{"compound": "BaPtAl3", "space_group": "I4mm, No. 107", "system": "(112) surface plane", "method": "r²SCAN", "surface energy σ [J/m^2]": 0.9}
{"compound": "Hg10GeTcSe4S8", "space_group": "P1", "system": "(10-1) surface", "method": "r2SCAN+rVV10", "surface energy σ [J/m^2]": 0.3}
{"compound": "CuV2O6", "space_group": "P-1, No. 2", "system": "(010) surface plane", "method": "r2SCAN+U+rVV10", "surface energy σ [J/m^2]": 0.4}
{"compound": "V3Co2B4", "space_group": "Immm, No. 71", "system": "(141) surface plane", "method": "r²SCAN", "surface energy σ [J/m^2]": 3.0}
{"compound": "Ta3Be2Si", "space_group": "Cmcm", "system": "(010) surface", "method": "DFT-LDA", "surface energy σ [J/m^2]": 3.8}
{"compound": "CuInSi4P4", "space_group": "P1", "system": "(111) surface", "method": "r²SCAN", "remark": "may be polar", "surface energy σ [J/m^2]": 1.2}
{"compound": "K2CuAsS4", "space_group": "I-4, No. 82", "system": "(101) surface plane", "method": "r²SCAN", "surface energy σ [J/m^2]": 0.2}
{"compound": "Hf2ReZn", "space_group": "Fm-3m, No. 225", "system": "(311) surface plane", "method": "GGA-PBEsol", "surface energy σ [J/m^2]": 2.4}
{"compound": "TaMo5N9", "space_group": "Cm, No. 8", "system": "(113) surface plane", "method": "r²SCAN", "surface energy σ [J/m^2]": 2.2}
{"compound": "CdZn3In2Al2As4S4", "space_group": "Cmm2, No. 35", "system": "(001) surface plane", "method": "r²SCAN", "surface energy σ [J/m^2]": 0.5}
{"compound": "OsAs4", "space_group": "P21/c", "system": "(111) surface", "method": "r2SCAN+rVV10", "surface energy σ [J/m^2]": 1.1}
{"compound": "Sr11P6O2", "space_group": "C2, No. 5", "system": "(11-2) surface plane", "method": "r²SCAN", "remark": "may be polar", "surface energy σ [J/m^2]": 0.5}
{"compound": "Cs3GdF6", "space_group": "Ia-3", "system": "(111) surface", "method": "r2SCAN+rVV10", "surface energy σ [J/m^2]": 0.3}
{"compound": "CaAs2O6", "space_group": "P-31m, No. 162", "system": "(10-11) surface plane", "method": "r2SCAN+rVV10", "surface energy σ [J/m^2]": 1.0}
{"compound": "Al2SiSe", "space_group": "R32", "system": "(01-12) surface", "method": "r²SCAN", "surface energy σ [J/m^2]": 0.5}
{"compound": "RhBi3", "space_group": "Pnma, No. 62", "system": "(102) surface plane", "method": "r2SCAN+rVV10", "surface energy σ [J/m^2]": 0.5}
{"compound": "NaBTeO5", "space_group": "Pna21", "system": "(100) surface", "method": "r²SCAN", "surface energy σ [J/m^2]": 0.9}
{"compound": "CaLaScHfO6", "space_group": "P2_1, No. 4", "system": "(001) surface plane", "method": "r²SCAN", "surface energy σ [J/m^2]": 1.3}
{"compound": "Ti5Ru8Sn3", "space_group": "Pm-3m, No. 221", "system": "(110) surface plane", "method": "r2SCAN+rVV10", "remark": "may be polar", "surface energy σ [J/m^2]": 2.7}
{"compound": "ZnBeSe2", "space_group": "Pna21", "system": "(100) surface", "method": "r²SCAN", "surface energy σ [J/m^2]": 0.4}
{"compound": "Cs2Sr2Nb3O10", "space_group": "I4/mmm", "system": "(001) surface", "method": "r2SCAN+rVV10", "surface energy σ [J/m^2]": 0.2}
{"compound": "NaTaTe2", "space_group": "P6_3/mmc, No. 194", "system": "(0001) surface plane", "method": "r²SCAN", "surface energy σ [J/m^2]": 0.5}
{"compound": "BaAg3ZnTa3O12", "space_group": "R-3, No. 148", "system": "(3-2-12) surface plane", "method": "r²SCAN", "remark": "perhaps lowered by a distortion", "surface energy σ [J/m^2]": 0.9}
{"compound": "HoMoO4Cl", "space_group": "C2/m", "system": "(20-1) surface", "method": "r²SCAN", "surface energy σ [J/m^2]": 0.5}
{"compound": "Li3CuGa2Al2Ge8N16", "space_group": "Pm, No. 6", "system": "(10-1) surface plane", "method": "r²SCAN", "surface energy σ [J/m^2]": 1.5}
{"compound": "Ta3V3C", "space_group": "Fd-3m, No. 227", "system": "(110) surface plane", "method": "r²SCAN", "surface energy σ [J/m^2]": 3.0}
{"compound": "R-Nb2O5", "space_group": "C2/m", "system": "(311) surface", "method": "r²SCAN", "surface energy σ [J/m^2]": 0.6}
{"compound": "Hf2SiC", "space_group": "P63/mmc", "system": "(21-30) surface", "method": "r²SCAN", "surface energy σ [J/m^2]": 2.1}
{"compound": "Mg3Nb4O12F2", "space_group": "C2/c", "system": "(010) surface", "method": "r²SCAN", "surface energy σ [J/m^2]": 0.8}
{"compound": "LiPt2", "space_group": "P-3m1", "system": "(0001) surface", "method": "r2SCAN+rVV10", "surface energy σ [J/m^2]": 0.9}
{"compound": "Pd5AgAu3In", "space_group": "P4/nmm, No. 129", "system": "(100) surface plane", "method": "r²SCAN", "surface energy σ [J/m^2]": 1.4}
{"compound": "NiSnP2S6", "space_group": "R3, No. 146", "system": "(10-17) surface plane", "method": "r2SCAN+rVV10", "surface energy σ [J/m^2]": 0.2}